compound; space group; system; method; result
KN2O2SF5; P21/m; P substituting for S, 1 in 4; HSE06+D3(BJ); substitution energy E_sub -4.42 eV
ZnRh4Zr2Sc(11-20) slab; R-3m; 11.2 Å thick film; BEEF-vdW; electron work function 4.29 eV